Computed values

Calculations on NaAuI4O12 [P1] with r2SCAN yield a stiffness coefficient c45 of 1.5 GPa, a stiffness coefficient c46 of 1.8 GPa and a stiffness coefficient c56 of -1.1 GPa.

Calculations on Ti2Ni2Rh [P4/mbm] with r2SCAN yield a stiffness coefficient c11 of 268 GPa, a stiffness coefficient c12 of 199 GPa, a stiffness coefficient c13 of 136 GPa, a stiffness coefficient c33 of 287 GPa, a stiffness coefficient c44 of 67.9 GPa and a stiffness coefficient c66 of 75.7 GPa.

Calculations on LaCaSrSbO6 [Pc] with r2SCAN yield a stiffness coefficient c44 of 73.4 GPa, a stiffness coefficient c55 of 63.3 GPa, a stiffness coefficient c66 of 70.7 GPa, a stiffness coefficient c15 of -1.1 GPa, a stiffness coefficient c25 of 10.9 GPa and a stiffness coefficient c35 of -14.1 GPa.

With r2SCAN, we obtain for Sn4AuPt [P4/mmm] a stiffness coefficient c11 of 103 GPa, a stiffness coefficient c12 of 88.6 GPa, a stiffness coefficient c13 of 70.4 GPa, a stiffness coefficient c33 of 116 GPa, a stiffness coefficient c44 of 6.6 GPa and a stiffness coefficient c66 of 23.6 GPa.

With r2SCAN, we obtain for Al4AuPdBa2 [Amm2] a stiffness coefficient c44 of 17.9 GPa, a stiffness coefficient c55 of 21.8 GPa and a stiffness coefficient c66 of 49.1 GPa.

With r2SCAN, we obtain for InAuBa6 [R-3] a stiffness coefficient c15 of 1.6 GPa.

Calculations on platinum dibismuthide [P31m] with r2SCAN+rVV10 yield a stiffness coefficient c11 of 109 GPa, a stiffness coefficient c12 of 46.4 GPa, a stiffness coefficient c13 of 38.9 GPa, a stiffness coefficient c33 of 58.7 GPa, a stiffness coefficient c44 of 17.7 GPa and a stiffness coefficient c15 of -8.1 GPa.

Calculations on PdNi4 [Immm] with r2SCAN yield a stiffness coefficient c11 of 342 GPa, a stiffness coefficient c12 of 168 GPa, a stiffness coefficient c13 of 119 GPa, a stiffness coefficient c22 of 267 GPa, a stiffness coefficient c23 of 180 GPa and a stiffness coefficient c33 of 314 GPa.

With r2SCAN, we obtain for Zn2Pt4ZrMg [P4/mmm] (remark: elastically unstable) a stiffness coefficient c11 of 273 GPa, a stiffness coefficient c12 of 98.5 GPa, a stiffness coefficient c13 of 128 GPa, a stiffness coefficient c33 of 311 GPa, a stiffness coefficient c44 of 62.1 GPa and a stiffness coefficient c66 of -2.5 GPa.

With r2SCAN+U, we obtain for MgMn6O12 [Cc] a stiffness coefficient c46 of 20.1 GPa.

Calculations on Y4N2Te2S [C2/m] with r2SCAN yield a stiffness coefficient c44 of 3.0 GPa, a stiffness coefficient c55 of 22.0 GPa, a stiffness coefficient c66 of 51.8 GPa, a stiffness coefficient c15 of -12.2 GPa, a stiffness coefficient c25 of -14.9 GPa and a stiffness coefficient c35 of -5.5 GPa.

With r2SCAN, we obtain for AlRh4Si3 [R3] a stiffness coefficient c11 of 344 GPa, a stiffness coefficient c12 of 172 GPa, a stiffness coefficient c13 of 154 GPa, a stiffness coefficient c33 of 311 GPa, a stiffness coefficient c44 of 85.2 GPa and a stiffness coefficient c14 of -10.0 GPa.